Calculations on Tm-substituted polar orthorhombic ZrO2 with Tm on 12.5% of cation sites and 3.12% of the O sites vacant to compensate it (cell and ions relaxed to zero stress, single Zr28Tm4O62 SQS cell) with DFT-LDA (remark: not checked against measurements; the polar phase is strongly distorted) yield an a-axis length of 5.191 angstrom, a b-axis lattice constant of 5.059 angstrom and a lattice constant c of 5.077 angstrom. With HSE06 hybrid DFT, we obtain for Ga-doped wurtzite Al0.75Sc0.25N with Ga on 16.7% of cation sites (cell and ions relaxed to zero stress, single Al28Sc12Ga8N48 SQS cell) (remark: not checked against measurements) an a-axis length of 3.230 angstrom and a lattice constant c of 5.052 angstrom. With DFT (PBEsol), we obtain for Ruddlesden-Popper Sr2TiO4 ((001) film at 0% biaxial strain, space group I4/mmm, the ideal Ruddlesden-Popper cell's axes a ≤ b) (remark: not checked against measurements) a unit-cell dimension a of 3.872 angstrom, a b-axis length of 3.872 angstrom, a lattice parameter c of 12.498 angstrom, a Vf.u. of 93.69 Å3 and an average bond angle at the anions bridging octahedra of 180.0 deg. With r2SCAN+rVV10, we obtain for zinc blende GaN with B on 20.8% of the cation sites (stress-free, one quasi-random Ga38B10N48 cell) (remark: not checked against measurements) an a-axis length of 4.314 angstrom. Calculations on rutile-phase TiO2 containing 1 Y and 1 Sb in place of Ti atoms per 8 formula units (most stable configuration found, cell and ions fully relaxed, C2 symmetry, ideal rutile axes (a ≤ b)) with DFT-LDA (remark: not checked against measurements) yield a unit-cell dimension a of 4.627 angstrom, a b-axis length of 4.627 angstrom, a lattice parameter c of 3.031 angstrom, a Vf.u. of 32.44 Å3 and a maximum lattice angle deviation from 90° of 1.1 deg. With DFT (PBEsol), we obtain for hexagonal ReB2 in P63/mmc a unit cell dimension a of 2.8905 angstrom and a lattice parameter c of 7.4532 angstrom. When ReB2 (P63/mmc) is measured, a = 2.9, c = 7.478 Å (hexagonal, powder). With r2SCAN+rVV10, we obtain for layered hexagonal (held flat) AlN with Ca on 4.17% of the cation sites and Si on 4.17% of the cation sites (stress-free, one quasi-random Al44Ca2Si2N48 cell) (remark: not checked against measurements) an a-axis length of 3.311 angstrom and a lattice constant c of 4.166 angstrom. With r2SCAN meta-GGA, we obtain for Zr5Al3C in P63/mcm a unit cell dimension a of 8.311 angstrom and a lattice parameter c of 5.641 angstrom.